Calculations on tetragonal barium zirconium niobium oxide (Ba₃ZrNb₂O₉) in P4/mmm with SevenNet-l3i5 (machine-learned potential) yield a bulk modulus of 154 GPa.

With SCAN, we obtain for cubic potassium molybdenum oxide (KMo₂O₄) in Fd3̄m (remark: not the ground state) a largest local spin magnetic moment μ_spin of 2.241 μ_B.

Calculations on trigonal Mo₄BCP₂ in P3̄m1 with LDA yield a DOS within ~0.2 eV of EF of 0.688 states/eV per atom.

Calculations on fcc Cu (pressurized to 3 GPa) with GGA-PBEsol yield a DOS within ~0.2 eV of EF of 0.293 states/eV per atom, an average Fermi velocity of 11.03 10⁵ m/s, a polarization-averaged intraband plasma energy of 9.192 eV and a ρ0λ averaged over transport directions of 6.462 10⁻¹⁶ Ω m². In the lab, Cu (Fm-3m) at ambient pressure shows a plasma energy of 9.3 eV (bulk).

With GGA-PBE, we obtain for tetragonal ordered Zr₀.₇₅Ti₀.₂₅O₂ in I4̄2m (biaxially strained by +1.5% in the (001) plane, cell otherwise fixed) a nearest-neighbor distance averaged over all atoms of 2.004 Å, a shortest Ti–neighbor distance in the first coordination shell of 1.869 Å and a largest Ti–ligand distance in the first coordination shell of 1.869 Å.

With PBE+D3, we obtain for trigonal Al₃P₂As in P3m1 an enthalpy of formation of -0.60 eV atom⁻¹.

With GGA-PBEsol, we obtain for VNbO4 in Cmmm (+1% biaxial strain in the (010) plane) an a-axis lattice constant of 6.634 Å, a b of 6.629 Å, a c of 2.984 Å, a density ρ of 5.261 g/cm3, a nearest-neighbor distance averaged over all atoms of 1.983 Å and a shortest O–neighbor distance in the first coordination shell of 1.976 Å.

With SevenNet-0 (machine-learned potential), we obtain for tetragonal tin zirconium titanium oxide (Sn₂ZrTiO₆) in P4mm a lowest ω_opt(Γ) (< 0 if imaginary) of -51.79 cm⁻¹.

With GGA-PBEsol, we obtain for monoclinic indium scandium aluminum nitride (InScAl₂N₄) in Pm a density ρ of 4.481 g/cm3, a nearest-neighbor distance averaged over all atoms of 1.947 Å, an a-axis lattice constant of 5.242 Å, a b of 3.295 Å, a c of 5.787 Å and an angle β between the conventional lattice vectors a and c of 90.18 deg.

With GGA-PBEsol, we obtain for zinc-blende AlP (ε_biax = -0.8% in the (111) plane) a volume of 20.3 Å³/atom.

Calculations on Ti2VS4Se2 in P3m1 (-1% biaxial strain in the (0001) plane) with PBE+D3(BJ) yield a volume of 18.1 Å³/atom.

With PET-OMat-S+D3(BJ) (machine-learned potential), we obtain for trigonal MoSeS in P3̄m1 (ε_biax = +0.8% in the (0001) plane) an E(ε) − E(0) of 1.828 meV/atom and a direction-averaged in-plane stress σip (positive for tension) of 1.905 GPa.

With GGA-PBEsol, we obtain for orthorhombic Fe-Co-Ni compound Fe₃Co₂Ni₇ in Pmm2 a DOS within ~0.4 eV of EF of 0.837 states/eV per atom, a spin polarization P close to the Fermi level of -50.79 % and a largest local spin magnetic moment μ_spin of 2.821 μ_B.

With GFN1-xTB (tight binding), we obtain for rhombohedral GaAl₃PAs₃ in R3m (ε_biax = +2% in the (0001) plane) a volume of 22.7 Å³/atom.

With GGA-PBE, we obtain for orthorhombic BiSbS₃ in Pnma (remark: doubtful: it includes the strain energy of another functional's geometry) an enthalpy of formation of -0.29 eV atom⁻¹.

Calculations on rhombohedral yttrium gallium oxide (YGa₃O₆) in R3 with MACE-MPA-0 (machine-learned potential) yield a volume of 11.1 Å³/atom.